r2SCAN meta-GGA run on NiLaGe (P4/nmm), neutral vacancy on the germanium sublattice, 24-atom cell, chemical potentials of the pure elements finished: defect formation energy = 2.69 eV
rVV10 run on Mo₆NbTi (Amm2), neutral vacancy on the molybdenum sublattice (site 4 of 4), 32-atom cell, chemical potentials of the pure elements (remark: doubtful: it includes the strain energy of another functional's geometry) finished: defect formation energy = 2.97 eV
HSE06 hybrid DFT run on Fe₆B₂Si (Immm), neutral vacancy on the iron sublattice (3-fold site), 36-atom cell, chemical potentials of the pure elements (remark: doubtful: it includes the strain energy of another functional's geometry) finished: defect formation energy = 1.14 eV
MACE-MPA-0+D3(BJ) (machine-learned potential) run on ScSr₂SbO₆ (C2/m), neutral lithium in an interstitial position, 30-atom cell, chemical potentials of the pure elements finished: defect formation energy = 0.74 eV
optB86b-vdW run on AlGaScN₃ (Cmc2₁), neutral vacancy on the nitrogen sublattice (next to 2 Al and 2 Ga), 24-atom cell, chemical potentials of the pure elements (remark: doubtful: it includes the strain energy of another functional's geometry) finished: defect formation energy = 4.36 eV
SCAN run on SnHgAg₂S₃Te (Cm), neutral vacancy on the tellurium sublattice, 32-atom cell, chemical potentials of the pure elements (remark: doubtful: it includes the strain energy of another functional's geometry) finished: defect formation energy = 0.91 eV
PET-OMAD-S (machine-learned potential) run on HfAs (R3m), neutral carbon in an interstitial position, Hf-rich limit, 28-atom supercell finished: defect formation energy = 2.57 eV
DFT (PBEsol) run on Tl₂CaO₄ (Cmcm), neutral vacancy on the thallium sublattice, 42-atom cell, chemical potentials of the pure elements (remark: doubtful) finished: defect formation energy = 5.34 eV
DFT (PBEsol) run on Mo₂W₂GeSi₇ (Cm), neutral vacancy on the molybdenum sublattice, 36-atom cell, chemical potentials of the pure elements finished: defect formation energy = 3.50 eV
MACE-MPA-0+D3(BJ) (machine-learned potential) run on CdPbBr₂I₂ (C2/m), neutral vacancy on the lead sublattice, 36-atom cell, chemical potentials of the pure elements finished: defect formation energy = 2.75 eV
r2SCAN+SOC run on WTaTi₃C₅ (R3m), neutral titanium on the tantalum site, 40-atom cell, chemical potentials of the pure elements finished: defect formation energy = -0.67 eV
mBEEF run on Cd₈SSeTe₆ (Cm), neutral vacancy on the cadmium sublattice (site 2 of 8), 32-atom cell, chemical potentials of the pure elements (remark: doubtful: it includes the strain energy of another functional's geometry) finished: defect formation energy = 3.20 eV
DFT-LDA run on BaPbSn2O6 (Pmm2), neutral Ba-on-Pb antisite, 40-atom cell, from the pure elements (remark: doubtful: it includes the strain energy of another functional's geometry) finished: defect formation energy = -4.37 eV
DFT (PBEsol) run on Mg2Cd2Se3Te (R3m), neutral Te-on-Cd antisite (next to 1 Se and 3 Te), 32-atom cell, from the pure elements finished: defect formation energy = 2.19 eV
r2SCAN meta-GGA run on Al₈PAs₇ (R3), neutral arsenic on the aluminum site (site 4 of 4), 64-atom cell, chemical potentials of the pure elements finished: defect formation energy = 1.83 eV
SCAN run on Al₂AuAgO₄ (P-6m2), neutral vacancy on the gold sublattice, 32-atom cell, chemical potentials of the pure elements (remark: doubtful: it includes the strain energy of another functional's geometry) finished: defect formation energy = 0.12 eV
N12 run on Hg₂SiS₄ (I-4), neutral sulfur on the mercury site (site 2 of 2), 35-atom cell, chemical potentials of the pure elements (remark: doubtful: it includes the strain energy of another functional's geometry) finished: defect formation energy = 1.85 eV
DFT (PBEsol) run on In₆P₃AsSb₂ (Pm), neutral arsenic on the indium site (site 4 of 6), 24-atom cell, chemical potentials of the pure elements finished: defect formation energy = 1.45 eV
r2SCAN meta-GGA run on KH₃Cu₂P₂O₈F₂ (C2/m), neutral vacancy on the hydrogen sublattice (1-fold site), 36-atom cell, chemical potentials of the pure elements finished: defect formation energy = 1.95 eV
r2SCAN meta-GGA run on Nb₂TaP₃ (Cm), neutral phosphorus interstitial, 48-atom cell, chemical potentials of the pure elements finished: defect formation energy = 3.37 eV
r2SCAN meta-GGA run on Ti2SbS (R3m), neutral Sb vacancy, 52-atom cell, from the pure elements (remark: doubtful) finished: defect formation energy = 1.96 eV
HSE06+D3(BJ) run on In5Ga3Se5S3 (P3m1), neutral Ga vacancy (site 1 of 3), 48-atom cell, from the pure elements (remark: doubtful: it includes the strain energy of another functional's geometry) finished: defect formation energy = 2.93 eV
HSE06 hybrid DFT run on Pt₃Sn₂S₃Se₇ (P3m1), neutral vacancy on the selenium sublattice (site 4 of 7), 45-atom cell, chemical potentials of the pure elements (remark: doubtful: it includes the strain energy of another functional's geometry) finished: defect formation energy = 1.99 eV
MS1 run on Sc2Bi2Sb2Te9, neutral Sb-on-Te antisite (site 8 of 9) in a sheet, 30-atom cell, from the pure elements (remark: doubtful: it includes the strain energy of another functional's geometry) finished: defect formation energy = 1.07 eV